Calculations on gaseous AsMe2(OiPr)⁻ (doublet, anion of: isopropoxydimethylarsine) with ωB97X-D3(BJ) (remark: the ion is at best metastable) yield a distance from central As to ligand C of 1.966 angstrom, an As–O distance of 2.399 angstrom, a θ(C–As–C) of 96 degrees, a smallest carbon–arsenic–oxygen angle of 81 degrees and a largest C–As–O bond angle of 87 degrees.